First-principles data

Al(OH)2Cl·2H2O (C2/c) by HSE06 hybrid DFT -> calculated electronic band gap 7.06 eV
AuZn2 (Cmcm) by r2SCAN meta-GGA -> calculated electronic band gap 0.00 eV
Zr4Mn7Ge6 (Im-3m) by r2SCAN meta-GGA -> calculated electronic band gap 0.00 eV
CuTeSe3 (P-1) by HSE06 hybrid DFT -> calculated electronic band gap 0.00 eV
HgBr2 (Cmc21) by HSE06 hybrid DFT -> calculated electronic band gap 3.31 eV [expt.: band gap = 3.6 eV]
C32H36Br2N4 (P-1) by r2SCAN+rVV10 -> calculated electronic band gap 1.23 eV
Li4VCl6F (R3m) by HSE06 hybrid DFT -> calculated electronic band gap 2.94 eV
NaBeInCl4 (P21/m) by HSE06 hybrid DFT -> calculated electronic band gap 4.50 eV
CsLiBaP2O7 (P21/c) by HSE06 hybrid DFT -> calculated electronic band gap 6.71 eV
Y2Co2B2CN (P4mm) by r2SCAN meta-GGA -> calculated electronic band gap 0.00 eV
NaCd4As3 (R-3m) by r2SCAN meta-GGA -> calculated electronic band gap 0.00 eV
K2SrCuCl5 (Cmc21) by HSE06 hybrid DFT -> calculated electronic band gap 4.05 eV
CoTaTe3 (P21/m) by HSE06 hybrid DFT -> calculated electronic band gap 0.00 eV
C3H9ClOPdS (P21/c) by r2SCAN+rVV10 -> calculated electronic band gap 2.99 eV
Ti3Se5 (P-1) by HSE06 hybrid DFT -> calculated electronic band gap 0.17 eV
Ba2PbUO6 (Fm-3m) by HSE06 hybrid DFT -> calculated electronic band gap 2.58 eV